First-principles data

PbBi2O4 (I4/mmm) was studied in HSE, where its calculated bandgap equals 0.78 eV.
Within optB86b-vdW, WI2F6 (Cmmm) is found to have a mass per unit volume of 4.91 g/cm^3, a decomposition energy ΔE<sub>d</sub> (compound minus competing phases) of 31 meV atom⁻¹ and a N(E<sub>F</sub>) of 0.12 per eV per atom.
Within r2SCAN, for the best-conducting or the mean polarisation, Y4NiCu3Si4 (P-6m2) (remark: above a zero of ε1 at 0.42 eV that is too damped to count) is found to have a first plasmon energy E<sub>p</sub> (best-conducting or mean polarisation) of 15.17 eV.
Within r²SCAN, HoVO4 (I41/amd) is found to have a high-frequency dielectric constant of 4.00, a lowest optical phonon frequency of 93 cm⁻¹, a highest phonon frequency at Γ with the non-analytical term correction of 972 cm⁻¹, a largest principal refractive index of 2.12 and a largest principal component of the Born dynamical charge on vanadium of 4.72 e.
Within r2SCAN+rVV10, tetragonal HgC<sub>2</sub>N<sub>2</sub> (I-42d, no. 122) is found to have an E<sub>form</sub> of 0.57 eV atom⁻¹. Experimentally, it has a formation enthalpy of 263.6 kJ/mol, or 0.5464 eV/atom (tetragonal, 298 K).
tetragonal In<sub>4</sub>MgNa<sub>3</sub> (P4/mmm, no. 123) was studied in r²SCAN, where its mass per unit volume equals 4.54 g/cm^3, its decomposition energy ΔE<sub>d</sub> (compound minus competing phases) equals 59 meV atom⁻¹, its cohesion energy equals 1.99 eV atom⁻¹ and its N(E<sub>F</sub>) equals 0.42 per eV per atom.
CaBiO2Cl (P21/m) was studied in HSE, where its E<sub>form</sub> equals -2.06 eV atom⁻¹.
Within HSE06, on the structure from r2SCAN+rVV10, of the electrons alone, at long wavelengths, Na2SO4 (P-3m1) is found to have an index of refraction calculated with HSE06 of 1.491 and a HSE06 birefringence of 0.008. When Na2SO4 (thenardite, Fddd) is measured, the refractive index is 1.477 (at 589 nm) and the size of the birefringence is 0.013.
Within r²SCAN, hexagonal InSmO<sub>3</sub> (P6<sub>3</sub>cm, no. 185) (remark: without LO-TO splitting) is found to have a maximum zone-center phonon frequency (no LO-TO splitting) of 639 cm⁻¹.
trigonal Al<sub>3</sub>CuY<sub>2</sub> (P3m1, no. 156) was studied in DFT-LDA, where its E<sub>form</sub> equals -0.46 eV atom⁻¹.
orthorhombic Mo<sub>2</sub>P<sub>3</sub> (Cmc2<sub>1</sub>, no. 36) was studied in r²SCAN, where its mass per unit volume equals 6.42 g/cm^3, its decomposition energy ΔE<sub>d</sub> (compound minus competing phases) equals 86 meV atom⁻¹, its cohesion energy equals 4.82 eV atom⁻¹ and its N(E<sub>F</sub>) equals 0.26 per eV per atom.
Within r²SCAN, PbLaAuF8 (I-4) is found to have a mass per unit volume of 4.94 g/cm^3 and a cohesion energy of 4.18 eV atom⁻¹.
Within r²SCAN, tetragonal MgAs<sub>2</sub>O<sub>4</sub> (P4<sub>2</sub>/mbc, no. 135) is found to have a mass per unit volume of 4.04 g/cm^3, a decomposition energy ΔE<sub>d</sub> (compound minus competing phases) of -29 meV atom⁻¹ and a cohesion energy of 4.51 eV atom⁻¹.
Within HSE, RaGe2Br6 (Cmmm) is found to have a calculated bandgap of 0.92 eV.
cubic perovskite ZnAgF<sub>3</sub> was studied in HSE, where its calculated smallest valence-to-conduction band separation at the same k-point equals 4.53 eV and its mass per unit volume equals 5.85 g/cm^3.
tetragonal NaLiZnSe2 (I-4m2) was studied in r²SCAN, where its volume per atom equals 21.4 Å3/atom.
monoclinic Mo<sub>2</sub>Sc<sub>2</sub>C<sub>3</sub> (C2/m, no. 12) was studied in r²SCAN, where its net magnetization equals 0.00 μB/atom.
Within r2SCAN+rVV10, rhombohedral ordered In<sub>0.25</sub>Al<sub>0.75</sub>P (R3m, no. 160) is found to have an E<sub>form</sub> of -0.61 eV atom⁻¹.
Within PBEsol, on the structure from r2SCAN+D4, of the electrons alone, monoclinic ScOI (P2<sub>1</sub>/c, no. 14) is found to have a n<sub>PBEsol</sub> of 2.243 and a birefringence Δn calculated with PBEsol of 0.266.
rhombohedral V<sub>2</sub>ZrO<sub>7</sub> (R-3m, no. 166) was studied in HSE, where its net magnetization equals 0.00 μB/atom.
tetragonal RbBrF<sub>4</sub> (I4/mcm, no. 140) was studied in r²SCAN, where its mass per unit volume equals 3.41 g/cm^3, its decomposition energy ΔE<sub>d</sub> (compound minus competing phases) equals -65 meV atom⁻¹ and its cohesion energy equals 2.67 eV atom⁻¹.
Within a learned potential, which relaxed it where DFT didn't, cubic Zn<sub>4</sub>RhLu (F-43m, no. 216) is found to have a volume after relaxation with a machine-learning potential only of 15.10 Å3/atom, a ML-potential formation energy at its own relaxed geometry of -0.489 eV atom⁻¹ and an energy above the convex hull after relaxation with a machine-learned potential alone of -41 meV atom⁻¹.
rhombohedral Li<sub>3</sub>SbO<sub>3</sub> (R3m, no. 160) was studied in r²SCAN, where its volume per atom equals 11.5 Å3/atom.
SrPtGa6 (P4/mmm) was studied in r2SCAN+rVV10, where its net magnetization equals 0.00 μB/atom.
Within r2SCAN+U, rhombohedral Cr<sub>2</sub>NiCuO<sub>6</sub> (R3, no. 146) is found to have an E<sub>form</sub> of -1.63 eV atom⁻¹.
Within r2SCAN, averaged at 300 K, orthorhombic NaGe<sub>3</sub>P<sub>3</sub> (Pmc2<sub>1</sub>, no. 26) is found to have an average hole effective mass of 0.94 m0.
Within r²SCAN, cubic GaNbOs<sub>2</sub> (Fm-3m, no. 225) is found to have a net magnetization of 0.00 μB/atom.
rhombohedral BiSc<sub>2</sub>As (R-3m, no. 166) was studied in r²SCAN, where its mass per unit volume equals 6.56 g/cm^3, its decomposition energy ΔE<sub>d</sub> (compound minus competing phases) equals 26 meV atom⁻¹ and its N(E<sub>F</sub>) equals 0.18 per eV per atom.
C49 TiGe<sub>2</sub> was studied in r²SCAN, where its mass per unit volume equals 6.66 g/cm^3, its decomposition energy ΔE<sub>d</sub> (compound minus competing phases) equals 38 meV atom⁻¹, its cohesion energy equals 4.54 eV atom⁻¹ and its N(E<sub>F</sub>) equals 0.26 per eV per atom. In experiments on TiGe2 (TiSi2 type, Fddd), the density is 6.69 g/cm³ (X-ray).
Within r2SCAN, of the electrons alone, at long wavelengths, CdGe2S4 (I-4) is found to have a birefringence of 0.397 and an optical index n of 2.809.
CaPt2B (P6222) was studied in phonons alone in r2SCAN, at 300 K, where its electron λ<sub>mfp</sub> (300 K, r2SCAN) equals 3.4 nm.
tetragonal HfPtTl<sub>2</sub>S<sub>4</sub> (I4/mcm, no. 140) was studied in GGA-PBE, where its net magnetization equals 0.00 μB/atom.